Compound, Symmetry, Case, Functional, Result
yttrium thiophosphate, No. 12, -, r²SCAN+rVV10, hole DOS mass mdh 3.3 m_0; effective DOS Nv (T = 300 K) 1.5e+20 cm^-3; splitting of the top two valence bands 0.31 eV
Ni2Rh3Ir, P4/mmm, -, r2SCAN, maximum spin moment within an atomic sphere 0.98 μ_B
SrCaF5, P4/mmm, -, r2SCAN, heat of formation -3.56 eV atom⁻¹
La2CuAl6Si4, R-3m, -, r2SCAN, occupation n_5d per La atom 2.2; barycentre of the filled part of the La 5d band referenced to the Fermi energy -2.77 eV; occupation n_4f per La atom 0.2; barycentre of the filled part of the La 4f band referenced to the Fermi energy -2.00 eV; occupation n_3d per Cu atom 9.7; barycentre of the filled part of the Cu 3d band referenced to the Fermi energy -4.54 eV
α-disodium carbonate, -, -, HSE06, calculated Eg (direct) 5.13 eV; calculated E_gap with SO coupling 5.13 eV
Hf3Zr3CuSb2, No. 189, 121Sb nuclear gamma resonance (NGR) spectrum, r2SCAN, Sb isomer shift relative to InSb 2.27 mm/s; Sb quadrupole coupling constant -1.12 mm/s; electric field gradient Vzz at Sb 2.55 ×10²¹ V/m²; η of the EFG at Sb 0.00
AgAuCl6, No. 12, -, r²SCAN+rVV10, minimum Cl–Cl interatomic distance 2.10 Å; Au–Cl nearest-neighbor distance 2.30 Å; Ag–Cl nearest-neighbor distance 2.62 Å
HfCoIrZn, No. 216, -, r2SCAN, compression modulus 180 GPa
BaTiPdAs2, No. 119, -, r2SCAN, pressure coefficient of the band gap dE_g/dP -22.4 meV/GPa; calculated band-gap deformation potential dE_g/d ln V 1.45 eV; calculated change in the smallest direct energy gap per unit volumetric strain 2.08 eV; B 64.5 GPa
LaCrSbO6, No. 9, -, r²SCAN+U shifted to the HSE06 gap, long-wavelength limit of the optical refractive index n∞ 2.02; clamped-ion dielectric permittivity ε(∞) 4.09; real part of the complex refractive index at 589 nm 2.09; long-wavelength birefringence 0.085; birefringence value (Δn) at λ = 589 nm 0.105; Abbe number Vd 16
Zr4Nb3, No. 11, -, r2SCAN, imaginary part of the interband dielectric function at 3 eV 16; imaginary part of the interband dielectric function at 5 eV 12
Pt2Ga2Bi, No. 139, -, r2SCAN, calculated band gap 0.00 eV
Zr4VFe5, No. 123, -, r²SCAN + SOC, vanadium orbital moment m_orb for S ∥ c -0.027 μ_B; orbital moment μL of V for spins parallel to the a axis -0.032 μ_B
Cs3Pr2TbTe6, No. 12, -, r²SCAN+rVV10, occupation n_5p per Cs atom 6.0; Cs 5p-band center vs. VBM (occupied states) -8.56 eV; occupation n_5d per Pr atom 1.8; occupation n_5d per Tb atom 1.8; occupation n_5s per Te atom 1.7; Te 5s-band center vs. VBM (occupied states) -10.04 eV
Sr6RhPt2, No. 162, -, r2SCAN, unscreened intraband plasma energy 2.40 eV; lowest plasmon energy ħω_pl 6.81 eV; plasmonic quality factor −ε1/ε2 at 633 nm 0.34; solar energy absorption of an opaque layer 50 %; luminous transmittance of a 10 nm thick film 51 %; bandwidth of hyperbolic dispersion 0.00 eV
Ag4Co2F9, No. 15, -, r²SCAN+U, N_4d(EF) of Ag in states/(eV·Ag atom) 0.58; N_3d(EF) of Co in states/(eV·Co atom) 1.20; N_2p(EF) of F in states/(eV·F atom) 0.15